Ir on Hf's site in amorphous HfSiO4 (mean over sites, Fermi level at the valence band's top, against fcc Ir and hcp Hf) was studied in r2SCAN (remark: the same calculation in HSE06 failed its lab check; a learned potential made the glass), where its ΔE<sub>f</sub> (charge state +1) equals 8.97 eV, its ΔE<sub>f</sub> (charge state 0) equals 9.98 eV, its ΔE<sub>f</sub> (charge state -1) equals 11.80 eV, its ΔE<sub>f</sub> (charge state -2) equals 14.96 eV and its ΔE<sub>f</sub> (charge state -3) equals 18.58 eV. S replacing Hf in a-HfO<sub>2</sub> (mean over sites, Fermi level at the valence band's top, against orthorhombic S8 and hcp Hf) was studied in r2SCAN (remark: the same calculation in HSE06 failed its lab check; a learned potential made the glass), where its ΔE<sub>f</sub> (charge state +2) equals 5.43 eV, its ΔE<sub>f</sub> (charge state +1) equals 8.29 eV, its ΔE<sub>f</sub> (charge state 0) equals 8.79 eV and its ΔE<sub>f</sub> (charge state -1) equals 11.94 eV.